1. BaCuS2O8 (space group No. 2): DFT-HSE06 electronic contribution to the dielectric constant 2.83, RI 1.68, linear birefringence 0.087, below-bandgap Fresnel reflectance 0.065, clamped-ion polarisability 13.8 Å³ per formula unit
2. Ga3Ru (space group No. 136), free holes: r2SCAN with spin–orbit coupling (remark: The undoped crystal's own electrons and holes change the coefficient by 10 μV/K or more up to 10¹⁸ per cm³ at 600 K and up to 10¹⁹ at 900 K, and the second set's often at heavier doping and lower temperature too. Those values hang on the gap, and on giving electrons and holes the same relaxation time. HSE06 gives these bands a gap of 0.80 eV) maximum S²σ/τ at 600 K for abs(S) ≥ 100 μV/K 26 ×10¹⁰ W/(m K² s)
3. Na3NpO6H2 (space group No. 43): DFT-r2SCAN main Raman peak position 737 cm⁻¹, area fraction of the most intense Raman line in per cent 32, scattering efficiency of the strongest Raman line 310 ×10⁻⁹ per cm per sr, sum of the scattering efficiencies of all Raman lines 970 ×10⁻⁹ per cm per sr, Tr(ε_∞)/3 2.87
4. Bi2MgCaBa (space group No. 36): r2SCAN+rVV10 constant-volume specific heat capacity at 298 K 0.195 J/g·K
5. I-Cu2WS4 (space group I-42m): r2SCAN+rVV10 average phonon frequency of the Cu atoms 145 cm⁻¹, average phonon frequency of the W atoms 170 cm⁻¹, average phonon frequency of the S atoms 278 cm⁻¹
6. InNaK2As2 (space group No. 72): r2SCAN with spin–orbit coupling (remark: The undoped crystal's own electrons and holes change the coefficient by 10 μV/K or more up to 10¹⁸ per cm³ at 900 K, and the second set's often at heavier doping and lower temperature too. Those values hang on the gap, and on giving electrons and holes the same relaxation time. r2SCAN usually makes a gap too narrow. HSE06 gives these bands a gap of 1.37 eV) Seebeck coefficient α at 900 K without doping -591 μV K⁻¹
7. TlMo3Te3 (space group P63/m): r2SCAN with spin–orbit coupling (remark: The undoped crystal's own electrons and holes change the coefficient by 10 μV/K or more up to 10²⁰ per cm³ at 300 K, up to 10²⁰ at 600 K and up to 10²⁰ at 900 K, and the second set's often at heavier doping and lower temperature too. Those values, of which some even have their sign reversed, hang on the overlap, and on giving electrons and holes the same relaxation time. r2SCAN can close a real gap. HSE06 gives these bands no gap) electrical conductivity per relaxation time σ/τ of the undoped material at 300 K 42 ×10¹⁸ per Ω m s, electrical conductivity per relaxation time σ/τ of the undoped material at 600 K 45 ×10¹⁸ per Ω m s, electrical conductivity per relaxation time σ/τ of the undoped material at 900 K 46 ×10¹⁸ per Ω m s
8. SmNaTe2 (space group No. 166), free holes: r2SCAN with spin–orbit coupling (remark: The undoped crystal's own electrons and holes change the coefficient by 10 μV/K or more up to 10¹⁸ per cm³ at 900 K, and the second set's often at heavier doping and lower temperature too. Those values hang on the gap, and on giving electrons and holes the same relaxation time. r2SCAN usually makes a gap too narrow. In the DFT code and without spin-orbit coupling, HSE06 gives these bands a gap of 1.72 eV) maximum S²σ/τ at 300 K for abs(S) ≥ 100 μV/K 6.0 ×10¹⁰ W/(m K² s)